rVV10 run on SSe₂Te₃Zr₃ (#1) finished: ΔH_f = -1.1 eV/atom